Computed values

* Zn at the Σ5 (001) twist grain boundary in fcc Cu, one solute atom per 0.64 nm²: RPBE (remark: the same calculation in r2SCAN missed its lab check) segregation energy at the most stable site, relative to a substitutional site in bulk Cu (negative = favorable segregation) -0.11 eV